hexagonal SiC [P63mc], C_Si at the Si core of the basal-plane 90° Shockley partial dislocation, 4H polytype, Burgers vector 1/3⟨1-100⟩, line along ⟨11-20⟩, glide plane (0001), core structure: glide set, with the single-period reconstruction, one defect per 12.3 Å of line by DFT (r2SCAN) → distance between carbon and its closest atom in the bulk, charge 0 1.67 Å, Lowdin charge of C, bulk defect in charge state 0 0.11 e, ΔV_rel (bulk, q = 0) -9.8 Å³